Calculated properties

Crystal, Symmetry, Case, Method, Calculated smallest direct gap [eV]
C2H6Hg, P21/c, "+2.25% shear, axes [001] and [010]", rVV10, 3.784